Calculated properties

Calculations on the (101) surface of IrSi (Pnma) (outer planes as cut: Ir2/Si/Si/Si at depths of 0.0/0.2/0.7/1.7 Å, axes: 5.6 × 3.3 × 6.3 Å) with optB88-vdW//rev-vdW-DF2 (remark: not checked against measurements) yield a surface energy of 2.26 J/m².
Calculations on interstitial Si in C (Fd-3m) (in the growth that favours it most, with chemical potentials relative to the elements of -0.7 eV for Si) with r²SCAN with HSE06 band edges (remark: a lower state may be missing; not converged with the cell's size; not checked against measurements) yield a formation energy with Fermi level at valence band top (charge 0) of 16.84 eV, a formation energy with Fermi level at valence band top (charge -2) of 25.10 eV and a formation energy with Fermi level in mid gap of 16.84 eV.
Calculations on the reaction AlCl3(g) → AlCl2* + Cl* (dissociative adsorption; AlCl2 goes to the Ga adatom and Cl to the Ga rest atom) at an adatom and the nearest rest atom (bare Ga and bare Ga) on Ga-adatom-stabilized clean GaN(0001)-(2×2) surface (slab model with a 1.05 nm² lateral cell) with r²SCAN+rVV10 (remark: not checked against measurements) yield an adsorption energy before reaction (negative if bound) of -2.45 eV.
Calculations on the O_{i}-O_{N} associate in β-silicon nitride (P63/m) (charge 0, spin 1/2, on the N site with 3 Si at a mean 1.73 Å, about Cs symmetry, nucleus: Si with 4 N at 1.71 to 1.77 Å, 2.92 Å from the atom with the most spin, mean of 2 alike) with DD-PBE0 on HSE06 geometries (remark: the isotropic part lacks core polarization) yield an isotropic ²⁹Si hyperfine coupling a of 8.43 MHz and an axial ²⁹Si hyperfine coupling b (A∥ = a + 2b) of -0.81 MHz.
With rev-vdW-DF2, we obtain for TiHI3 adsorbed on Al-terminated γ-TiAl(110) a net Bader charge on the adsorbate of -1.39 e, a work function change on adsorption (one adsorbate per 1.37 nm²) of 0.35 eV and a highest harmonic wavenumber of the adsorbate of 1342 cm-1.
Calculations on an O atom (bonded to 2 Ga and 1 Zn; 3.78 Å from the defect) at interstitial H (charge -1; as a hydroxyl; nearest metals Zn at 2.4 Å, Zn at 2.5 Å, In at 2.6 Å, In at 2.8 Å and In at 3.0 Å) in In-Ga-Zn oxide (amorphous, 2:1:1 metal atomic ratio) with LAK on r²SCAN geometries (remark: such values missed their lab check; a learned potential made the glass; metals trap two of the electrons, and in HSE06 such forms are almost never as stable as charge +1) yield a quadrupole coupling C_Q of ¹⁷O of 3.64 MHz.
With CCSD(T)//ωB97X-D3(BJ), we obtain for gas-phase CrF2 fragmenting into CrF and atomic fluorine (remark: not checked against measurements) a bond dissociation energy at 0 K of 5.28 eV.
Calculations on the aqueous half-reaction [Sn(C2O4)(OH)4]²⁻ + 2 H⁺ + 2 e⁻ ⇌ [Sn(C2O4)(OH)2]²⁻ + 2 H2O (ligand, in any protonation state: oxalate) with LC-ωPBE-D3(BJ)/SMD//B3LYP-D4 with no outer waters (remark: the same calculation in ωB97M-V/SMD missed its lab check; the method's mean absolute error on like measurements is 0.44 V) yield a standard reduction potential vs SHE of -0.06 V.
With ωB97M-V//ωB97X-D3(BJ), we obtain for gaseous HfF2 (name: hafnium difluoride) (remark: not checked against measurements) an anion vertical detachment energy of 1.04 eV.
With B2GP-PLYP-D3(BJ)//ωB97X-D3(BJ), we obtain for the gas-phase ion-pair formation e⁻ + GaMePh → GaMe⁺ + Ph⁻ + e⁻ (remark: not checked against measurements) a thermochemical threshold energy at 0 K of 8.67 eV.
With rev-vdW-DF2//r²SCAN+rVV10, we obtain for the reaction Hf(NMe2)4 → Hf(NMe2)3* + NMe2* (dissociative adsorption) on clean a-HfO2 slab (simulation box cross-sectional area: 1.19 nm2) (remark: r2SCAN+rVV10 missed its lab check on barriers; a higher saddle may lie on the way; one patch of a glass that a learned potential made; the saddle covers only a later part of the step; the saddle may be that of another motion) an activation barrier (from the start of the path) of 0.87 eV, a transition-state energy (relative to the separated reactants) of -2.56 eV and a reverse barrier of 0.08 eV.
With a collision-limit estimate on ωB97M(2)//PBE0-D3(BJ), we obtain for the gas-phase reaction CoI → Co + I (remark: not checked against measurements; spin-orbit coupling is treated only roughly) a log10 of an upper bound on the high-pressure rate constant in s⁻¹ (200 °C) of -13.6, a log10 of an upper bound on the high-pressure rate constant in s⁻¹ (300 °C) of -8.6 and a log10 of an upper bound on the high-pressure rate constant in s⁻¹ (400 °C) of -5.1.
With LAK on r²SCAN geometries, we obtain for an O atom (bonded to 1 In, 1 Ga and 2 Zn; to 1 In, 1 Ga and 1 Zn without the defect; 3.95 Å from the defect) at an O vacancy holding one H (charge +1; as H on metal; the missing O was bonded to 1 In, 1 Ga and 2 Zn; nearest metals Ga at 1.9 Å, Zn at 2.0 Å, In at 2.1 Å, Zn at 2.6 Å and Ga at 3.5 Å) in InGaZnO4 quenched into the amorphous state at 270 K ps⁻¹ (remark: such values missed their lab check; a learned potential made the glass) a quadrupole coupling C_Q of ¹⁷O of 1.39 MHz.
With r²SCAN+rVV10, we obtain for the band of the antisymmetric deformation of SiH3 bonded to O (2 modes per cell) at the reacting site after the step O-H* + SiH3(NiPr2) → O-SiH3* + HNiPr2 on α-cristobalite SiO2(101) slab bearing 4.9 single silanols (≡Si-OH) per square nanometer of surface (computational cell 1.6 nm² in area) (remark: such values missed their lab check in r2SCAN+rVV10; the product may have lower forms) a harmonic wavenumber (intensity-weighted mean) of 964 cm-1 and a harmonic wavenumber with D in place of H of 695 cm-1.
Calculations on polar orthorhombic (Pca21) HfO2 with In on 18.8% of the cation sites and compensating vacancies on 4.69% of the O sites (stress-free, one quasi-random Hf26In6O61 cell) with PBEsol yield a mean static permittivity (at fixed strain) of 24.4, a static permittivity along the long axis a (at fixed strain) of 21.2, a static permittivity along b (at fixed strain) of 24.2 and a static permittivity along the polar axis c (at fixed strain) of 27.8.
Calculations on Si_{i} in 4H-silicon carbide (4H polytype, charge +3, spin 1/2, about C3v symmetry, nucleus: Si with 3 C at 1.83 Å and 6 Si at 2.36 to 2.37 Å, part of the defect and with the most spin) with DD-PBE0 on HSE06 geometries (remark: this charge is never the stable one; the isotropic part lacks core polarization) yield an isotropic ²⁹Si hyperfine coupling a of -1040 MHz and an axial ²⁹Si hyperfine coupling b (A∥ = a + 2b) of -38.3 MHz.
With r2SCAN, we obtain for Al on Ti's site next to a vacancy of O in anatase TiO2 (I41/amd) (charge +1) (remark: HSE06 may give another structure) a Bader charge of O (one atom 1.7 Å from the defect's centre) of -1.31 e, a Bader charge of O (mean over 2 atoms 2.0 Å from the defect's centre) of -1.30 e, a Bader charge of O (one atom 2.3 Å from the defect's centre) of -1.29 e, a Bader charge of Ti (one atom 2.6 Å from the defect's centre) of 2.28 e, a Bader charge of O (one atom 2.8 Å from the defect's centre) of -1.30 e and a Bader charge of O (one atom 3.0 Å from the defect's centre) of -1.16 e.
Calculations on As in place of one Si atom 4.9 Å below the Ni/Si-terminated NiSi(111) surface (axes b < a < c) with RPBE on rescaled rev-vdW-DF2 geometries (remark: the same calculation in rev-vdW-DF2 missed its lab check on pure metals) yield a substitution energy (As taken from gaseous AsH3 minus 3/2 H2, Si returned to solid Si) of 0.34 eV.
Calculations on the gas-phase dissociative electron attachment e⁻ + BH(NMe2)2 → BH(NMe2) + NMe2⁻ with CCSD(T)//ωB97X-D3(BJ) (remark: not checked against measurements) yield a thermochemical threshold energy at 0 K of 4.30 eV.
Calculations on adsorbed NH2 + adsorbed O → adsorbed NH + adsorbed OH on Si-terminated Mo3Si(110) with harmonic transition-state theory on r²SCAN+rVV10//rev-vdW-DF2 (remark: the same calculation in rev-vdW-DF2 missed its lab check on barriers; a lower minimum lies just before the saddle) yield a log10 of the forward rate constant in s⁻¹ (200 °C, per site at unit coverages) of 6.9, a log10 of the forward rate constant in s⁻¹ (300 °C, per site at unit coverages) of 8.0 and a log10 of the forward rate constant in s⁻¹ (400 °C, per site at unit coverages) of 8.8.
Calculations on CH3CHCH2(ad) → CH2CHCH2(ad) + H(ad) on Co/Si-terminated CoSi(100) precovered with 15.4 × 10¹⁴ Si atoms/cm² (slab area 1.17 × 10⁻¹⁴ cm² per cell) with harmonic transition-state theory on RPBE//rev-vdW-DF2 (remark: the surface itself rearranges; the barrier may be too high, as the path starts above the reactants' lowest state; the layer rearranges into a higher form than its reference, and a lower one may exist) yield a log10 of the forward rate constant in s⁻¹ (200 °C) of -1.4, a log10 of the forward rate constant in s⁻¹ (300 °C) of 1.2 and a log10 of the forward rate constant in s⁻¹ (400 °C) of 3.1.
With transition-state theory on r²SCAN+rVV10, we obtain for the reaction [C6H6N]* + Hf(OiPr)4 → OiPr* + [C6H6N]Hf(OiPr)3 (Hf(OiPr)4 = tetraisopropoxohafnium) at a full inhibitor layer of aniline (bound by aniline → C6H6N* + ½ H2; 5.4 per nm²) on clean Cu(111) surface (surface cell area 1.48 nm², p = 10 Pa) (remark: not checked against measurements; a surface atom is drawn up, over an unknown barrier; an inhibitor lifts off the surface, over an unknown barrier; an unconfirmed saddle; with estimated vibrations) a Arrhenius activation energy of the reaction from the adsorbed state (250 °C) of 2.21 eV, a log10 of the prefactor of the reaction from the adsorbed state in s⁻¹ (250 °C) of 11.9, a log10 of the rate constant of the reaction from the adsorbed state in s⁻¹ (250 °C) of -9.3, a log10 of the reverse rate constant in s⁻¹ (250 °C) of 9.2 and a log10 of the reaction probability per collision (250 °C) of -27.2.
Calculations on wurtzite GaN with B on 8.33% of the cation sites ((0001) film at +1% biaxial strain, one quasi-random Ga44B4N48 cell, single domain) with r2SCAN (remark: the same calculation in r2SCAN+rVV10 missed its lab check) yield a piezoelectric constant d33,f of a clamped film (along its normal) of 1.75 pm/V.
With optB88-vdW//rev-vdW-DF2, we obtain for the Al(CH3)2Cl2* + Ir(CO)3* → Ir(CH3)(CO)3* + Al(CH3)Cl2* step on the (110) surface of IrAl with mixed Al/Ir termination (remark: the same calculation in rev-vdW-DF2 missed its lab check; further bonds break past the saddle) an activation barrier from the separately adsorbed reactants of 1.12 eV.
Calculations on wurtzite GaN with Gd on 8.33% of the cation sites ((0001) film at -2% biaxial strain, one quasi-random Ga44Gd4N48 cell, uniform polarization reversal through the layered hexagonal structure) with PBEsol (remark: not checked against measurements) yield a switching barrier of 560.4 meV per formula unit and an energy of the reversed state relative to the start, with the dopants left in place of 0.3 meV per formula unit.
Calculations on AlF3(ads) → AlF2(ads) + F(ads) on NiAl(110) with mixed Al/Ni termination with r²SCAN+rVV10//rev-vdW-DF2 (remark: the same calculation in rev-vdW-DF2 missed its lab check; no saddle was found on the path; the top lies below the separated reactants or products) yield an energy of the proposed path's top above the adsorbed reactant of 0.76 eV and an energy of the proposed path's top relative to the gas-phase reactant of -1.44 eV.
With HSE06 on r²SCAN+rVV10 geometries, we obtain for P21/c ZrO2 (lattice-matched to the polar phase's (111) plane under +3% biaxial strain, in its own preferred orientation by energy) (remark: not checked against measurements) a computed band gap of 5.48 eV.
Calculations on an Al atom (bonded to 5 O at 1.78 to 1.95 Å; 3.3 Å into the amorphous Al2O3 from the electrode's outer plane) in a stack of amorphous Al2O3 between TaN(001) electrodes with 4.8 more O per nm² with r²SCAN ΔSCF (remark: atoms' shifts narrowly missed their lab check; one small model of the interface; the stack has a lower, rebuilt form; the oxide's binding energies are probably too high) yield a core-level Al 2p binding energy (from the Fermi level, calibrated to one measured line) of 75.20 eV.
Calculations on the gas-phase dissociative ionization e⁻ + SeH(OiPr) → Se(OiPr) + H⁺ + 2 e⁻ with CCSD(T)//ωB97X-D3(BJ) (remark: not checked against measurements) yield a thermochemical threshold energy at 0 K of 16.54 eV.
Calculations on missing O atom near the interface of amorphous HfO2 with amorphous Al2O3 (in a-HfO2 4.1 Å from interface 2, at a site bound to 3 Hf, Fermi energy at the a-HfO2 valence-band edge, against the isolated O2 molecule) with HSE06 (remark: one site in one model; not checked against measurements) yield a formation energy (charge +1) of 1.47 eV and a formation energy (charge 0) of 6.29 eV.
With r2SCAN, we obtain for Si DB with N_2O backbonding near the Si4O5N2/Si(001) interface (4.1 Å into the amorphous Si4O5N2 from interface 1, total charge 0, reaction: Si-H + H2O → Si-OH + H2) (remark: one path at one site in one model; an end point may not be fully relaxed; not checked against measurements) an energy of the initial state relative to the neutral passivated site alone and H2O in the gas of -0.28 eV and an energy of the final state relative to the neutral passivated site alone and H2O in the gas of -2.21 eV.
Calculations on the gas-phase dissociative ionization e⁻ + ZrEtCl → ZrEt + Cl⁺ + 2 e⁻ with PBE0-D3(BJ)//ωB97X-D3(BJ) (remark: not checked against measurements; a ground state's spin is unsure) yield a thermochemical threshold energy at 0 K of 18.40 eV.